| formula | symmetry | case | method | result | experiment |
|---|---|---|---|---|---|
| (0001)-oriented Y3N2 surface | R-3m | - | r²SCAN | γ_surf 1.03 J/m^2 | - |
| LuNi4As2 | P42/mnm | - | r²SCAN | volume per atom 13.5 Å³/atom | - |
| Y(OH)2Cl | P21/m | - | diffusion Monte Carlo on cohesion (with LDA's fixed nodes, against r2SCAN+rVV10) | cohesive energy correction ΔE_coh from diffusion quantum Monte Carlo -0.03 eV per atom | - |
| chalcopyrite TlCuSe2 | - | - | the relaxation of a second structure type (r2SCAN) | ΔE_g (DFT) for the transition to the α-NaFeO2-type phase 0.00 eV; volume change on transformation to the α-NaFeO2-type structure -16.6 % | - |
| ordered Al2CSe0.5S0.5 | I-4 | - | r²SCAN | total magnetic moment per atom 0.00 μB/atom | - |
| VAl | Cmmm | - | r²SCAN | bulk modulus K 113 GPa | - |
| P2Cl4 | P-1 | (11-1) surface | r2SCAN+rVV10 | γ_surf 0.12 J/m^2 | - |
| post-perovskite Al2O3 | - | - | DD-r2SCANH | DD-r²SCANH E_g(min. direct) − E_g(fundamental) 0.00 eV | - |
| Na3BP2 | P21/c | - | HSE06+D3 | computed smallest direct gap 2.80 eV; D_calc 1.82 g/cm3; decomposition energy (negative if stable) 115 meV per atom | density 1.696 g/cm³ (monoclinic, single crystal, X-ray density) |
| Sr2SiO3Cl2 | I4/m | - | r²SCAN | D_calc 3.58 g/cm3; decomposition energy (negative if stable) -15 meV per atom; cohesive energy per atom 5.55 eV per atom | - |
| SrNi4O8 | R-3m | - | r2SCAN+U | formation energy from the elements -1.26 eV per atom | - |
| SrMg2P2 | P-3m1 | - | diffusion Monte Carlo on cohesion (with LDA's fixed nodes) | DMC cohesive energy 3.44 eV per atom | - |
| RbSrCl3 | Pm-3m | - | HSE | computed E_g 6.00 eV | - |
| LaPd5Sb | P4/mmm | - | r2SCAN+rVV10 | bulk modulus K 129 GPa | - |
| AlV3O9 | C2/c | - | HSE | computed E_g 4.04 eV | - |
| BiTi8O7 | Cmmm | - | r²SCAN | bulk modulus K 167 GPa | - |